Computed values

- bare W(110) surface, band of the W-O stretch of O bonded to Mo and W (mixed with the Mo-O stretch of O bonded to Mo and W; one mode per cell) at the reacting site before the step MoO2Cl* → MoO2* + Cl* (earlier: MoO2Cl2 dissociates at its bond to Cl), supercell cross-section 1.1 nm²: r2SCAN+rVV10 (remark: such values missed their lab check in r2SCAN+rVV10; other bonds also changed, which the equation doesn't show) harmonic wavenumber 477 cm^-1
- dissociation of Ni(CH3C(O)CHC(CH2)O)* into Ni* and CH3C(O)CHC(CH2)O* on Al-terminated Ni2Al3(10-11): harmonic transition-state theory on rev-vdW-DF2 (remark: this method missed its lab check on barriers; the saddle is mainly another motion than the bond's breaking) decadic logarithm of the forward rate coefficient in s⁻¹ at 200 °C 4.9, decadic logarithm of the forward rate coefficient in s⁻¹ at 300 °C 6.5, decadic logarithm of the forward rate coefficient in s⁻¹ at 400 °C 7.7, lg(k_rev/s⁻¹) at 300 °C, site-normalised, unit coverages 0.6
- rutile germanium oxide (P42/mnm), silver substitutional on germanium (Ag_{Ge}), net magnetization 0 μB (q = +1), 1 μB (q = 0), metastable geometry for q = +1: HSE trap level Et − Ev (0/+) 0.79 eV, trap depth Ec − Et (0/+) 2.98 eV
- hexagonal lanthanum(III) oxide, copper substitutional on lanthanum (Cu_{La}), total magnetic moment 2 μB for q = +2 and 1 μB for q = +1: r²SCAN (remark: it has rearranged away from the named sites; the same atoms are lower as another defect; one charge would lose its carrier to a band; from an extrapolated curve; such values missed their lab check) E_rel (q = +2, from the q = +1 geometry) 0.45 eV, Huang–Rhys factor S for relaxation in charge state +2 from the geometry of charge state +1 14
- third intermediate in the aqueous cleavage of the Hf-O bond of Hf(OH)3-OTi(OH)3 (a cluster model of doped or mixed HfO2) by H2O2 (keeping its O-O bond), 3 further explicit waters, etchant at 1 mol/L, a path on which the metal first binds the new group; at this point: with the bond whole and a new group other than water on the metal: B3LYP-D4/C-PCM length of the Hf–O bond to the leaving group 2.210 Å
- intermediate state in In-O bond cleavage by H2PO4⁻(aq) in In2O3 represented by the cluster In(OH)2(H2O)-OIn(OH)2(H2O), 3 further explicit waters, etchant at 1 mol/L, a path on which the metal first binds the new group; at this point: with the bond whole and a new group other than water on the metal: B3LYP-D4/C-PCM length of the In–O bond to the leaving group 2.178 Å
- amorphous 1:2:1 indium-gallium-zinc oxide, Zn atom (bonded to 4 O; 2.57 Å from the defect) at interstitial H (charge -1; as a hydroxyl; nearest metals Ga at 2.2 Å, Zn at 2.4 Å, Zn at 2.5 Å, Ga at 2.5 Å and Zn at 2.6 Å): r²SCAN (remark: such values missed their lab check; a learned potential made the glass; metals trap two of the electrons, and in HSE06 such forms are almost never as stable as charge +1; includes a lasting rearrangement of the glass) nuclear quadrupole coupling constant C_Q of ⁶⁷Zn -27.8 MHz, asymmetry parameter η of the electric field gradient tensor 0.60
- bare NiAl(110), ordered monolayer of the alkyne C10H18 (R-C≡CH → RCC* + ½ H2, R = octyl), 4.33 molecules per nm², 1 per cell: BEEF-vdW on rev-vdW-DF2 geometries (remark: not checked against measurements) reaction energy per molecule relative to the uncoated surface and gas-phase molecules (negative = favorable) -1.37 eV, work function of the unfunctionalized surface 4.93 eV
- initially bare Rh(100), after adsorbing 13.9 Cl per nm², reaction 1/2 Cl2(g) → Cl(surface), 1.15 nm² cell: rev-vdW-DF2//r2SCAN+rVV10 (remark: r2SCAN+rVV10 missed its lab check; a rebuilt layer, which a real surface needn't reach; r2SCAN+rVV10's magnetism here may be an artefact) mean differential reaction energy over the range from zero to this coverage -1.44 eV, average ΔE of reaction over the coverage range from 10.5 per nm² to the present coverage -0.49 eV
- alpha-AlF3 (01-12), 6-fold coordinated site, ligand transfer F* + SiHCl(CH3)2 → H* + SiFCl(CH3)2, which hands H to a top Al atom (originally bonded to 6 F), 1.92 nm^2 surface supercell: HSE06-D3(BJ)//r2SCAN+rVV10 (remark: r2SCAN+rVV10 missed its lab check on barriers; a higher saddle may lie on the way; a lower path may exist; the barrier may be largely the molecule's release from another site) barrier height measured from the adsorbed state 1.01 eV, transition-state energy vs. reactants at infinite separation -0.03 eV, reverse barrier from the adsorbed products 0.87 eV, overall activation energy with desorption included, taken as the largest climb from any state to a later one 1.53 eV
- single Ru adatom at a densely packed step edge of V(110): transition-state theory on RPBE with PBEsol's prefactor (remark: the same calculation in r2SCAN+rVV10 missed its lab check on barriers; the program warned about an electronic state) hop frequency per pathway for crossing the descending step at 25 °C 1.6e-14 s⁻¹, hop frequency per pathway for crossing the descending step at 100 °C 2.7e-09 s⁻¹, hop frequency per pathway for crossing the descending step at 250 °C 0.0025 s⁻¹, hop frequency per pathway for crossing the descending step at 400 °C 5.1 s⁻¹
- Si0.5Ge0.5(100), with OH on each dimer's Si and H on its Ge, on alternate sides of the row, C atom (in C4F6; bonded to 2 F and C) of reacted hexafluorobutadiene (inserted into a surface Ge-Si bond), coverage 0.82 per nm²: r2SCAN ΔSCF on r2SCAN+rVV10 geometries (remark: its lab check passed, but had no case like this; one random arrangement of the alloy; other products may be lower; less sure, as electrons probably drifted into a level that the hole pulls down) C 1s BE (vs. E_vac of the adsorbate-free surface, one-point calibration to experiment) 293.91 eV
- bond-breaking step HCHO* → CH2* + oxygen adatom on molybdenum (110) with a preadsorbed CH2CHCHCH2 density of 1.8 nm⁻², cell cross-section 1.12 nm^2: RPBE//rev-vdW-DF2 (remark: the layer has a lower arrangement that the search missed) Ea from the adsorbed reactant 0.49 eV, reverse reaction barrier with respect to separately adsorbed products 1.98 eV, ETS(covered) − ETS(clean), both relative to the gas phase 0.05 eV
- the gas-phase dissociative electron attachment e⁻ + NbF5(PMe3) → NbF4(PMe3) + F⁻: PBE0-D3(BJ)//ωB97X-D3(BJ) (remark: not checked against measurements) 0 K thermochemical limit for the reaction 2.02 eV
- ditantalum nitride (P-31m), interstitial molybdenum atom (Mo_{i}): r²SCAN Mo Bader charge -0.88 e, local magnetic moment on Mo 0 Bohr magnetons, trace of the relaxation volume tensor 20.8 Å^3, nearest Mo–Ta separation 2.24 Å
- iridium dioxide (P42/mnm), Ar_{i} diffusion, least favorable direction for diffusion, contained in the (001) plane: PBEsol + harmonic transition-state theory on rescaled r2SCAN geometries and vibrations (remark: not checked against measurements; the small cell strains the saddle, raising its energy; most of the impurity would be trapped at vacancies, so a measured diffusivity would be lower) log₁₀[D(100 °C)/(m² s⁻¹)] -43.4, log₁₀[D(400 °C)/(m² s⁻¹)] -26.8, log₁₀[D(800 °C)/(m² s⁻¹)] -19.2, apparent activation energy of the diffusion coefficient at 400 °C 2.76 eV, log₁₀[D₀/(m² s⁻¹)] at 400 °C -6.2